formula	symmetry	system	theory	remark	result
fcc Cu(111)/monoclinic Y₂Si₂O₇(110) stack	-	-	r²SCAN+rVV10 with HSE06 band edges	this method failed a lab check: a barrier's change between two metals on one substrate	Schottky barrier height for electrons 2.47 eV; Schottky barrier height for holes 4.14 eV
WS2 on Bi2Te3	-	-	HSE06 with r²SCAN's spin-orbit shift	-	calculated bandgap of WS₂ 2.04 eV
fcc Cu(100)/monoclinic As₂Te₃(201) stack, coincidence cell 2	-	-	r²SCAN+rVV10 with HSE06 band edges	this method failed a lab check: a barrier's change between two metals on one substrate	Schottky barrier height for electrons 0.455 eV; Schottky barrier height for holes 0.210 eV
monolayer WSSe (S side down) on NbN(100)	-	-	r²SCAN+rVV10 with HSE06 band edges	this method failed a lab check: a barrier's change between two contacts, against spectra	Schottky barrier height for electrons 0.430 eV; Schottky barrier height for holes 1.50 eV
trigonal MgI₂(0001)/trigonal CaMg₂N₂(0001)	-	-	r²SCAN+rVV10	-	work of separation per unit area 0.240 J/m²; shortest interfacial contact distance 3.27 Å; dipole-induced potential shift at the interface -0.354 eV
bcc Mo(110)/cubic BaSnO₃(100)	-	-	r²SCAN+rVV10	-	shortest interfacial contact distance 1.94 Å; dipole-induced potential shift at the interface 0.882 eV
spinel ZnRh₂O₄(100)/cubic BaSnO₃(100)	-	-	r²SCAN+rVV10	-	work of separation per unit area 1.95 J/m²; shortest interfacial contact distance 1.96 Å; dipole-induced potential shift at the interface -0.312 eV
Fm-3m Ag(111) on P63/mmc K3Bi(0001)	-	-	r²SCAN+rVV10	this method failed a lab check: work of separation	work of separation per unit area 0.620 J/m²
bcc Ta(110)/tetragonal Ba₂ZnN₂(110)	-	-	r²SCAN+rVV10	this method failed a lab check: work of separation	work of separation per unit area 3.03 J/m²
F-43m AlP(110) on C2/c Ta2O5(100)	-	-	r²SCAN+rVV10 with HSE06 band edges	-	ΔEv (AlP relative to Ta₂O₅) 2.30 eV; ΔEc (AlP relative to Ta₂O₅) -0.124 eV
hexagonal NiSb(101̄1)/tetragonal CdSnP₂(100)	-	-	r²SCAN+rVV10	-	shortest interfacial contact distance 2.14 Å; dipole-induced potential shift at the interface -0.302 eV
La₂SiO₅(100) covered by Pd(001)	-	-	r²SCAN+rVV10	this method failed a lab check: a work of adhesion's change between two substrates	interface separation energy 1.20 J/m²; work of adhesion (capped at twice the metal surface energy) 1.20 J/m²; Young–Dupré contact angle 115 deg
hexagonal TiB₂(101̄2)/cubic TiC(100)	-	-	r²SCAN+rVV10	-	work of separation per unit area 4.28 J/m²; shortest interfacial contact distance 1.62 Å; work function difference (TiB₂ minus TiC) -1.15 eV
Fm-3m CoSi2(110) on Ima2 Ca2Ga2O5(010)	-	-	r²SCAN+rVV10 with HSE06 band edges	this method failed a lab check: a barrier's change between two metals on one substrate	Schottky barrier height for electrons 0.897 eV; Schottky barrier height for holes 3.11 eV
cubic Tl₂PtCl₆(100)/hexagonal BaNiO₃(112̄0)	-	-	r²SCAN+rVV10	-	work of separation per unit area 0.352 J/m²; shortest interfacial contact distance 2.48 Å; dipole-induced potential shift at the interface 0.240 eV
orthorhombic ZnGeN₂(010)/orthorhombic CaTiO₃(010)	-	-	r²SCAN+rVV10	-	work of separation per unit area 2.34 J/m²; shortest interfacial contact distance 1.88 Å; dipole-induced potential shift at the interface 0.363 eV
Pna21 ZnGeN2(010) on Pna21 LiB3O5(210)	-	-	r²SCAN+rVV10	-	work of separation per unit area 0.960 J/m²; shortest interfacial contact distance 1.50 Å; dipole-induced potential shift at the interface 0.523 eV
fcc Au(100)/tetragonal Ba₂ZrO₄(001) stack	-	-	r²SCAN+rVV10 with HSE06 band edges	this method failed a lab check: a barrier's change between two metals on one substrate	Schottky barrier height for electrons 2.42 eV; Schottky barrier height for holes 2.19 eV
Pm2YSi2	P4/mbm	compare: mixture	DFT (PBEsol)	4f levels left out	PBEsol equilibrium volume 24.24 Å^3/atom; energy of formation ΔEf (GGA-PBEsol) -0.747 eV/atom
ferroelectric orthorhombic HfO₂(100)/cubic BaSe(100) interface	-	-	r²SCAN+rVV10 with HSE06 band edges	-	ΔEv (HfO₂ relative to BaSe) -2.58 eV; ΔEc (HfO₂ relative to BaSe) 0.796 eV
Pca21 ZrO2(100) on I41/a CaMoO4(001)	-	-	r²SCAN+rVV10 with HSE06 band edges	-	ΔEv (ZrO₂ relative to CaMoO₄) 0.573 eV; ΔEc (ZrO₂ relative to CaMoO₄) 1.25 eV
junction between GaAsSb (Sb content 31.25%) and GaAs on a (001) GaAs substrate	-	-	HSE06 + spin-orbit coupling	-	ΔEc (GaAs relative to GaAs₀.₆₈₇₅Sb₀.₃₁₂₅) -0.0782 eV; ΔEv (GaAs₀.₆₈₇₅Sb₀.₃₁₂₅ relative to GaAs) 0.474 eV; calculated bandgap of GaAs₀.₆₈₇₅Sb₀.₃₁₂₅ 0.909 eV; calculated bandgap of GaAs 1.30 eV
trigonal SrZn₂As₂(101̄1)/hexagonal ZnO(101̄0) interface	-	-	r²SCAN+rVV10 with HSE06 band edges	-	ΔEv (SrZn₂As₂ relative to ZnO) 2.47 eV; ΔEc (SrZn₂As₂ relative to ZnO) 1.03 eV
R-3m KErTe2(0001) on P-3m1 TiS2(0001)	-	-	r²SCAN+rVV10	-	work of separation per unit area 0.489 J/m²; shortest interfacial contact distance 3.07 Å; dipole-induced potential shift at the interface -3.77 eV
PbBi₂Te₄/ZrSe₂ heterobilayer	-	-	HSE06 with r²SCAN's spin-orbit shift	-	calculated bandgap of ZrSe₂ 1.08 eV
MoTe₂/PtSTe heterobilayer	-	-	r²SCAN+rVV10 with HSE06 band edges	-	ΔEc (MoTe₂ relative to PtSTe) 0.0387 eV
junction between LaGa₀.₂₅Sc₀.₇₅O₃ and BiLuO₃ on a (001) PrScO₃ substrate	-	-	a dielectric-dependent hybrid + spin-orbit coupling	-	ΔEv (LaGa₀.₂₅Sc₀.₇₅O₃ relative to BiLuO₃) -1.10 eV; calculated bandgap of LaGa₀.₂₅Sc₀.₇₅O₃ 6.37 eV; calculated bandgap of BiLuO₃ 3.55 eV
P6/mmm TiB2(10-12) on Pmn21 Cu2MgSiS4(010)	-	-	r²SCAN+rVV10	this method failed a lab check: work of separation	work of separation per unit area 2.16 J/m²
tetragonal MnIr(110)/tetragonal Sm₂O₂Te(102)	-	-	r²SCAN+rVV10	-	shortest interfacial contact distance 1.99 Å; dipole-induced potential shift at the interface 1.94 eV
tetragonal Nb₂₁S₈(110)/bcc Nb(110)	-	-	r²SCAN+rVV10	-	work of separation per unit area 4.08 J/m²; shortest interfacial contact distance 2.51 Å; work function difference (Nb₂₁S₈ minus Nb) -1.08 eV
C15 MgCu₂(110)/tetragonal FePt(001)	-	-	r²SCAN+rVV10	-	work of separation per unit area 3.51 J/m²; shortest interfacial contact distance 2.37 Å; work function difference (MgCu₂ minus FePt) -0.430 eV
hexagonal K₃P(101̄0)/cubic MgAl₂O₄(111)	-	-	r²SCAN+rVV10	-	work of separation per unit area 2.21 J/m²; shortest interfacial contact distance 2.31 Å; dipole-induced potential shift at the interface 0.561 eV